Calculated properties

According to B3PW91, AgAlHg₂Se₄ (No. 121) has a calculated band gap of 1.23 eV. At the DFT (r2SCAN) level, CMgSc₂Sn (No. 123) shows a density of states within about 0.2 eV of the Fermi level of 0.110 states/eV per atom, a shear modulus (Hill average) of 83.66 GPa, a Young's modulus (Hill average) of 195.6 GPa, an elastic constant C11 of 222.7 GPa, an elastic constant C12 of 37.58 GPa and an elastic constant C13 of 45.12 GPa. According to LAK, CaO₆Y₂Zr (No. 146) (remark: doubtful: it includes the strain energy of another functional's geometry) has an energy of formation of -3.76 eV per atom. According to hybrid DFT (HSE06), Cu₂MgSSe₃Si (No. 8) (Cm order with 67% unlike pairs) has a calculated band gap of 2.22 eV. According to SevenNet-l3i5 (machine-learned potential), Al₅RhZr (No. 123) has an elastic constant C44 of 52.41 GPa, a Poisson's ratio (Hill average) of 0.333, a longitudinal speed of sound in a polycrystal of 5.931 km/s, a transverse speed of sound in a polycrystal of 2.969 km/s and an elastic Debye temperature of 382.5 K. At the rVV10 level, GeH3BCl5NSi (P21/m) (at 1 GPa) shows a volume of 18.2 Å³ per atom. At the MACE-MPA-0 (machine-learned potential) level, AuCu₃DyPd (No. 160) shows a lowest optical phonon at the zone centre (negative if imaginary) of 59.20 cm⁻¹. At the DFT-PBEsol level, CdGa₂N₂O₄Zn₃ (No. 1) (+1.5% uniaxial strain along [100]) shows a volume of 12.4 Å³ per atom. At the GLLB-SC level, GeHg₂S₄ (No. 121) (remark: doubtful) shows a hole mass (harmonic mean over directions) of 0.428 m_e. At the WC level, K₂SSe₃SrZn₂ (No. 1) (P1 order with 44% unlike pairs) shows a calculated band gap of 1.61 eV. According to TPSS, Cs₃F₆Rh (No. 148) has a calculated band gap of 2.52 eV. According to RPA@r2SCAN, MoPd3 (R-3m) has an energy of formation of -0.09 eV per atom.